DFT results

At the r²SCAN level, Sn3Ag2Au2Ba2Ge (space group C2, No. 5) shows an average volume per atom of 26 Å³ per atom.
According to PBEsol, ZrCoAs (space group F-43m) (-1.2% biaxial strain in the (001) plane) has an energy difference ΔE with respect to the unstrained lattice of 5.006 meV/atom and an average in-plane stress (tensile positive) of -4.181 GPa.
At the r²SCAN level, wolframite TaInO4 (space group P2/c, No. 13) ((001) in-plane biaxial strain of +0.5%) shows an energy difference ΔE with respect to the unstrained lattice of 0.569 meV/atom and an average in-plane stress (tensile positive) of 1.495 GPa.
According to r²SCAN, Mn2LiNaCs2Te4 (space group C222, No. 21) (remark: not the ground state) has a formation enthalpy of -1.1 eV/atom.
According to DSH, Ca3PBr3 (space group Pm-3m, No. 221) has a computed Eg of 3.4 eV.
According to r²SCAN, Al4GaAs2Sb3 (space group I-4m2, No. 119) has a transverse wave speed cT in a polycrystalline solid of 2.910 km s⁻¹ and a ΘD (elastic) of 321.8 K.
At the r²SCAN level, MgBi2O6 (space group P42/mnm) (-0.5% biaxial strain in the (001) plane) shows an energy difference ΔE with respect to the unstrained lattice of 0.452 meV/atom and an average in-plane stress (tensile positive) of -1.136 GPa.
According to r²SCAN, Ti3HfZr2O2 (space group Imm2, No. 44) has a formation enthalpy of -1.5 eV/atom.
According to HSE06, Na4AuBr2Cl (space group P2/m) has a computed min. direct gap of 2.963 eV.
According to TPSS, NbCsOBrCl3 (space group P1, No. 1) (remark: doubtful) has a me* of 3.07 m0.
At the PBEsol level, Ti3AuN (space group Pm-3m) shows an elastic constant C44 of 64.33 GPa, a highest spin magnetic moment among all atomic sites of 0.129 μ_B, a Poisson's ratio (Hill) of 0.329, a polycrystalline longitudinal sound velocity of 5.908 km s⁻¹, a transverse wave speed cT in a polycrystalline solid of 2.986 km s⁻¹ and a ΘD (elastic) of 416.9 K.
According to r²SCAN, K2RbP (space group Fm-3m, No. 225) has an average volume per atom of 32 Å³ per atom.
According to r²SCAN, Hg4Se3Te (space group R3m) (on the lattice of Cd4Se3Te) (remark: without LO-TO splitting) has a highest optical phonon frequency at Γ of 177 1/cm.
According to PBEsol, RbNaZnF6 (space group P312) has a bulk modulus K of 21 GPa.
At the r²SCAN+D3(BJ) level, ScZrY2P2 (space group Immm, No. 71) ((001) in-plane biaxial strain of -1.6%) shows a mean density of states in a window of roughly ±0.2 eV centred on EF of 0.986 states/eV per atom, an energy difference ΔE with respect to the unstrained lattice of 6.577 meV/atom and an average in-plane stress (tensile positive) of -3.314 GPa.
At the PBEsol level, CdMg5S5Se (space group P3m1) shows a directionally averaged hole effective mass (harmonic mean) of 0.659 m0, a Voigt–Reuss–Hill shear modulus of 17.29 GPa, a VRH Young's modulus of 47.05 GPa, an elastic constant C11 of 81.40 GPa and an elastic constant C12 of 48.28 GPa.